compound & case & theory & remark & van der Waals gap (distance between facing atomic planes) [Å] \\
\hline
bilayer of HfSSe (S-Hf-Se from the bottom) in AbC AcB stacking & site order: bottom to top, uppercase = anion & rev-vdW-DF2 & not checked against measurements; sensitive to the choice of valence shells & 3.082 \\